Calculations on C3GeNb3Sn (Pmm2, no. 25) with DFT (PBE) yield a density of states within about 0.2 eV of the Fermi level of 0.400 states/eV per atom.

With PBE+D3(BJ), we obtain for intermetallic SrCaCd4Bi4 (P2/m, no. 10) ((001) in-plane biaxial strain of +3%, no out-of-plane cell relaxation) (remark: doubtful: the average over energy may be far from the value at the Fermi level itself, and can even change the other way) a density of states within about 0.2 eV of the Fermi level of 0.050 states/eV per atom.